First-principles data

formula & symmetry & method & phonon-limited resistivity at 300 K [μΩ cm] & measured \\
\hline
Ni$_4$Co$_5$ & I4/mmm & DFT (PBEsol) & 2 & - \\
G-phase Ni$_{16}$Zr$_6$Ge$_7$ & - & r2SCAN meta-GGA & 73 & - \\
Ga$_5$NiLu$_3$ & P-62m & r2SCAN meta-GGA & 28 & - \\
Al$_3$PtSc$_3$Ge$_2$ & P-62m & PBEsol+SOC & 53 & - \\
AuSrSi$_3$ & I4mm & PBEsol+SOC & 20 & - \\
beta-tungsten monoboride & Cmcm & r2SCAN meta-GGA & 13 & resistivity 25 μΩ cm (β, orthorhombic Bf CrB-type) \\
NiPdSi2 & P21/m & r2SCAN meta-GGA & 16 & - \\
Ni$_2$SrP$_2$ & I4/mmm & r2SCAN meta-GGA & 30 & - \\
MgZn2-type Na$_2$Cs & - & r2SCAN meta-GGA & 35 & - \\
SrPdSi3 & I4mm & r2SCAN meta-GGA & 22 & - \\
Zn$_2$Er & Imma & r2SCAN meta-GGA & 28 & - \\
Fe$_6$Si & R-3m & DFT (PBEsol) & 26 & - \\